Formula & Case & Theory & Remark & Principal component of A(¹⁷O) with the smallest absolute value [MHz] & Intermediate-magnitude principal value of the ¹⁷O hyperfine tensor [MHz] & ¹⁷O A-tensor eigenvalue of largest magnitude [MHz] & Core-polarization contribution to the ¹⁷O isotropic hyperfine coupling constant [MHz] \\
\hline
monoclinic HfO2 & complex of silicon substituting for hafnium and tungsten substituting for hafnium, charge -2, spin 1, about C1 symmetry, nucleus: O with 3 Hf at 2.07 to 2.12 Å, 3.84 Å from the atom with the most spin & HSE06 & may be spin-contaminated & 20.3 & 20.8 & 28.0 & -1.46 \\